{"compound": "Rb3Y(BO3)2", "space_group": "Pnnm, orthorhombic", "method": "r2SCAN", "volume [Å³ per atom]": 15.6}
{"compound": "Sr24W7SbO48", "space_group": "P-1", "method": "r2SCANh", "remark": "the magnetic order is undecided", "largest atomic moment [μB]": 0.24, "magnetisation [T]": 0.01}
{"compound": "BiScS2", "space_group": "C2/c, monoclinic", "method": "r2SCAN+rVV10", "volume [Å³ per atom]": 24.4}
{"compound": "TlAgTe", "space_group": "Pnma, orthorhombic", "method": "r2SCAN+rVV10", "elongation of the equilibrium shape": 1.02, "flatness of the equilibrium shape": 1.102, "share of the equilibrium shape on its main form of face [%]": 21, "mean surface energy of the equilibrium shape [J/m²]": 0.43, "formation energy of a 5 nm particle [eV per atom]": -0.150, "sphericity of the equilibrium shape": 0.97}
{"compound": "La3IrCd3", "space_group": "R-3, rhombohedral", "system": "(14-50)-oriented surface", "method": "r2SCAN", "surface energy [J/m²]": 0.81}
{"compound": "KBa2Nb3O9", "space_group": "P-3m1, trigonal", "method": "r2SCAN", "shear modulus [GPa]": 110, "Young's modulus [GPa]": 276}
{"compound": "BaCu9Sn4", "space_group": "I4/mcm, tetragonal", "system": "(110)-oriented surface", "method": "r2SCAN", "surface energy [J/m²]": 1.01}
{"compound": "NdRuGe", "space_group": "P4/nmm, tetragonal", "method": "r2SCAN", "remark": "4f levels left out", "calculated band gap [eV]": 0.00}
{"compound": "NaCaYCdF8", "space_group": "I-4m2, tetragonal", "method": "r2SCAN", "net moment [μB per atom]": 0.00}
{"compound": "LaNbSi3", "space_group": "P63/mmc", "method": "r2SCAN", "bulk modulus [GPa]": 120}
{"compound": "PtSbI", "space_group": "Pmmn", "method": "r2SCAN+rVV10", "calculated band gap [eV]": 0.00}
{"compound": "Hf5Sn3", "space_group": "P63/mcm, hexagonal", "system": "(21-30)-oriented surface", "method": "r2SCAN", "surface energy [J/m²]": 1.65}